Computed values

crystal & space group & system & experiment & theory & remark & result \\
\hline
ordered W$_{0.5}$Mo$_{0.5}$S$_2$ & - & neutral antisite S on the Mo sublattice in a sheet, 24-atom supercell & - & DFT-r2SCAN & - & calculated maximum gap around the Fermi energy 0.606 eV; calculated E$_{gap}$ (HOMO-LUMO) 0.418 eV \\
Ti$_4$FeRh & P4/mmm & - & - & DFT-PBEsol & - & electronic DOS in a window of about ±0.4 eV centered on the Fermi energy 0.940 states/eV per atom \\
Co4NiIn5 & P4/mmm & (110) surface, 8.7 Å film & - & DFT-HSE06 & - & net spin moment 0.72 μB per atom \\
rhombohedral vanadium sesquioxide & - & - & ordered moment = 1.2 μB (for V) & DFT-r2SCAN & - & electronic DOS in a window of about ±0.4 eV centered on the Fermi energy 0.483 states/eV per atom; near-E$_F$ spin polarization 99.31 %; largest atomic spin magnetic moment 1.903 μB \\
BaScAgS2Se & Cmcm & Co substituting for Ag, 1 in 6 & - & DFT-r2SCAN & doubtful: the run may have ended in a false, metastable or unconverged electronic or spin state & substitution energy 0.03 eV \\
Rh5Pt2 & I4/mmm & (100) surface, 4.0 Å film & - & BLYP & - & electronic DOS in a window of about ±0.2 eV centered on the Fermi energy 2.274 states/eV per atom \\
TbNi2P2 & I4/mmm, no. 139 & (100) face, slab thickness = 5.7 Å & - & DFT-PBEsol & - & work function 3.95 eV \\
TaPd & P4/nmm & (100) surface, 9.8 Å film & - & DFT-r2SCAN & - & electronic DOS in a window of about ±0.2 eV centered on the Fermi energy 0.947 states/eV per atom \\
MgY$_4$Te$_5$(100) & I4/m & 9.6 Å thick layer & - & HISS & doubtful: it includes the strain energy of another functional's geometry & E$_{surf}$ 0.48 J/m^2 \\
UCuBi$_2$(100) & P4/nmm & 4.5 Å thick layer & - & DFT-PBEsol & not the ground state & E$_{surf}$ 0.77 J/m^2 \\
B4As3P & P-43m & - & - & WC & - & electron effective mass 0.30 mₑ \\
PdNiSn4 & P21/c & (010) surface, 7.0 Å film & - & DFT-r2SCAN & doubtful: the cells may differ in a second way, such as a distortion that only some of them made, so their differences needn't come from the stated change & electronic DOS in a window of about ±0.2 eV centered on the Fermi energy 0.279 states/eV per atom \\